Calculated properties

[r2SCAN meta-GGA] RbB3O5 in C2/c: mean atoms-in-molecules (AIM) basin volume for Rb = 24.2 Å³, mean atoms-in-molecules (AIM) basin volume for B = 1.3 Å³, mean atoms-in-molecules (AIM) basin volume for O = 13.9 Å³
[r2SCAN meta-GGA] SnAu11Ca in C2/m: mean atoms-in-molecules (AIM) basin volume for Ca = 14.5 Å³, mean atoms-in-molecules (AIM) basin volume for Au = 20.3 Å³, mean atoms-in-molecules (AIM) basin volume for Sn = 16.6 Å³
[r2SCAN meta-GGA] PtRhY3 in P2_1/c: mean atoms-in-molecules (AIM) basin volume for Y = 17.9 Å³, mean atoms-in-molecules (AIM) basin volume for Rh = 32.4 Å³, mean atoms-in-molecules (AIM) basin volume for Pt = 36.5 Å³
[r²SCAN+rVV10] Mn2Te3 in C2/m: mean atoms-in-molecules (AIM) basin volume for Mn = 12.9 Å³, mean atoms-in-molecules (AIM) basin volume for Te = 35.4 Å³
[r2SCAN meta-GGA] Au4Ba3Ge4 in Immm: mean atoms-in-molecules (AIM) basin volume for Ba = 26.6 Å³, mean atoms-in-molecules (AIM) basin volume for Au = 27.5 Å³, mean atoms-in-molecules (AIM) basin volume for Ge = 23.1 Å³
[r²SCAN+rVV10] RhSeBr in C2/m: mean atoms-in-molecules (AIM) basin volume for Rh = 15.6 Å³, mean atoms-in-molecules (AIM) basin volume for Se = 24.6 Å³, mean atoms-in-molecules (AIM) basin volume for Br = 27.3 Å³
[r2SCAN meta-GGA] MoZr6Te2 in P-62m: mean atoms-in-molecules (AIM) basin volume for Zr = 18.3 Å³, mean atoms-in-molecules (AIM) basin volume for Mo = 27.3 Å³, mean atoms-in-molecules (AIM) basin volume for Te = 30.4 Å³
[r²SCAN+rVV10] YbCmSe3 in Cmcm: mean atoms-in-molecules (AIM) basin volume for Yb = 15.0 Å³, ⟨V_Bader⟩(Cm) = 20.2 Å³, mean atoms-in-molecules (AIM) basin volume for Se = 31.0 Å³
[r2SCAN meta-GGA] ZnAuZrHf in Amm2: mean atoms-in-molecules (AIM) basin volume for Hf = 16.5 Å³, mean atoms-in-molecules (AIM) basin volume for Zr = 16.3 Å³, mean atoms-in-molecules (AIM) basin volume for Au = 25.4 Å³, mean atoms-in-molecules (AIM) basin volume for Zn = 18.7 Å³
[r2SCAN meta-GGA] CuFe8Nb3 in R3m: mean atoms-in-molecules (AIM) basin volume for Nb = 14.6 Å³, mean atoms-in-molecules (AIM) basin volume for Fe = 12.6 Å³, mean atoms-in-molecules (AIM) basin volume for Cu = 13.5 Å³
[r²SCAN+rVV10] SnNpHgBr6 in P312: mean atoms-in-molecules (AIM) basin volume for Hg = 41.8 Å³, mean atoms-in-molecules (AIM) basin volume for Np = 19.9 Å³, mean atoms-in-molecules (AIM) basin volume for Sn = 23.6 Å³, mean atoms-in-molecules (AIM) basin volume for Br = 41.0 Å³
[r2SCAN meta-GGA] RhCaF5 in C2/c: mean atoms-in-molecules (AIM) basin volume for Ca = 11.6 Å³, mean atoms-in-molecules (AIM) basin volume for Rh = 12.3 Å³, mean atoms-in-molecules (AIM) basin volume for F = 15.6 Å³
[r2SCAN meta-GGA] Ni4PtCu15 in P4/mmm: mean atoms-in-molecules (AIM) basin volume for Ni = 11.4 Å³, mean atoms-in-molecules (AIM) basin volume for Pt = 17.4 Å³, mean atoms-in-molecules (AIM) basin volume for Cu = 11.0 Å³
[r²SCAN+rVV10] ordered GeTe0.25Se0.75 in Pmn2_1: mean atoms-in-molecules (AIM) basin volume for Ge = 19.5 Å³, mean atoms-in-molecules (AIM) basin volume for Te = 31.9 Å³, mean atoms-in-molecules (AIM) basin volume for Se = 27.9 Å³
[r2SCAN meta-GGA] Ga3Ni12V in P4/mmm: mean atoms-in-molecules (AIM) basin volume for V = 9.0 Å³, mean atoms-in-molecules (AIM) basin volume for Ni = 11.2 Å³, mean atoms-in-molecules (AIM) basin volume for Ga = 11.0 Å³
[r²SCAN+rVV10] C18H36I20N4 in P-1: mean atoms-in-molecules (AIM) basin volume for C = 7.8 Å³, mean atoms-in-molecules (AIM) basin volume for H = 6.3 Å³, mean atoms-in-molecules (AIM) basin volume for N = 7.9 Å³, mean atoms-in-molecules (AIM) basin volume for I = 45.6 Å³
[r2SCAN meta-GGA] Au5PtBa6 in Cmmm: mean atoms-in-molecules (AIM) basin volume for Ba = 26.8 Å³, mean atoms-in-molecules (AIM) basin volume for Pt = 35.6 Å³, mean atoms-in-molecules (AIM) basin volume for Au = 35.1 Å³
[r²SCAN+rVV10] RuSrP in P4/nmm: mean atoms-in-molecules (AIM) basin volume for Sr = 30.9 Å³, mean atoms-in-molecules (AIM) basin volume for Ru = 16.7 Å³, mean atoms-in-molecules (AIM) basin volume for P = 24.1 Å³
[r2SCAN meta-GGA] In8MgSr2 in P4/mmm: mean atoms-in-molecules (AIM) basin volume for Sr = 19.4 Å³, mean atoms-in-molecules (AIM) basin volume for Mg = 7.1 Å³, mean atoms-in-molecules (AIM) basin volume for In = 32.5 Å³
[r2SCAN meta-GGA] Mn3Pt12Au in P4/mmm: mean atoms-in-molecules (AIM) basin volume for Mn = 9.5 Å³, mean atoms-in-molecules (AIM) basin volume for Pt = 16.5 Å³, mean atoms-in-molecules (AIM) basin volume for Au = 15.6 Å³
[r²SCAN+rVV10] WO2Cl2 in Pmc21: mean atoms-in-molecules (AIM) basin volume for W = 9.7 Å³, mean atoms-in-molecules (AIM) basin volume for O = 14.3 Å³, mean atoms-in-molecules (AIM) basin volume for Cl = 32.3 Å³
[r²SCAN+U] Mo2CaO4 in Fd-3m: mean atoms-in-molecules (AIM) basin volume for Ca = 13.7 Å³, mean atoms-in-molecules (AIM) basin volume for Mo = 12.9 Å³, mean atoms-in-molecules (AIM) basin volume for O = 14.0 Å³
[r2SCAN meta-GGA] AlCu6Ca12 in Im-3: mean atoms-in-molecules (AIM) basin volume for Ca = 18.6 Å³, mean atoms-in-molecules (AIM) basin volume for Cu = 37.8 Å³, mean atoms-in-molecules (AIM) basin volume for Al = 68.8 Å³
[r2SCAN meta-GGA] GaPd9Nb2 in P4/mmm: mean atoms-in-molecules (AIM) basin volume for Nb = 12.7 Å³, mean atoms-in-molecules (AIM) basin volume for Pd = 15.9 Å³, mean atoms-in-molecules (AIM) basin volume for Ga = 12.7 Å³
[r2SCAN meta-GGA] KNiAu3C6N6 in P312: mean atoms-in-molecules (AIM) basin volume for K = 20.9 Å³, mean atoms-in-molecules (AIM) basin volume for Ni = 8.6 Å³, mean atoms-in-molecules (AIM) basin volume for Au = 26.4 Å³, mean atoms-in-molecules (AIM) basin volume for C = 11.8 Å³, mean atoms-in-molecules (AIM) basin volume for N = 19.0 Å³
[r²SCAN+U] Mn2O5P in Pnma: mean atoms-in-molecules (AIM) basin volume for Mn = 9.8 Å³, mean atoms-in-molecules (AIM) basin volume for P = 2.7 Å³, mean atoms-in-molecules (AIM) basin volume for O = 14.5 Å³
[r2SCAN meta-GGA] AlCoTi2 in I4/mmm: mean atoms-in-molecules (AIM) basin volume for Ti = 13.3 Å³, mean atoms-in-molecules (AIM) basin volume for Co = 18.2 Å³, mean atoms-in-molecules (AIM) basin volume for Al = 13.4 Å³
[r2SCAN meta-GGA] SnInPd4Sr2 in P-3m1: mean atoms-in-molecules (AIM) basin volume for Sr = 20.4 Å³, mean atoms-in-molecules (AIM) basin volume for Pd = 24.9 Å³, mean atoms-in-molecules (AIM) basin volume for In = 24.2 Å³, mean atoms-in-molecules (AIM) basin volume for Sn = 26.6 Å³
[r2SCAN meta-GGA] GaZnCuSr in R3m: mean atoms-in-molecules (AIM) basin volume for Sr = 21.9 Å³, mean atoms-in-molecules (AIM) basin volume for Cu = 20.1 Å³, mean atoms-in-molecules (AIM) basin volume for Zn = 20.0 Å³, mean atoms-in-molecules (AIM) basin volume for Ga = 25.4 Å³
[r2SCAN meta-GGA] Sc6GeC2S3 in C2/m: mean atoms-in-molecules (AIM) basin volume for Sc = 10.3 Å³, mean atoms-in-molecules (AIM) basin volume for Ge = 26.6 Å³, mean atoms-in-molecules (AIM) basin volume for C = 19.1 Å³, mean atoms-in-molecules (AIM) basin volume for S = 24.7 Å³
[r²SCAN+rVV10] C10H8CaO11Zn in P2/c: mean atoms-in-molecules (AIM) basin volume for Ca = 11.9 Å³, mean atoms-in-molecules (AIM) basin volume for Zn = 10.0 Å³, mean atoms-in-molecules (AIM) basin volume for H = 3.3 Å³, mean atoms-in-molecules (AIM) basin volume for C = 7.6 Å³, mean atoms-in-molecules (AIM) basin volume for O = 15.8 Å³
[r2SCAN meta-GGA] La4GaGe2 in I-42d: mean atoms-in-molecules (AIM) basin volume for La = 25.5 Å³, mean atoms-in-molecules (AIM) basin volume for Ga = 34.7 Å³, mean atoms-in-molecules (AIM) basin volume for Ge = 35.2 Å³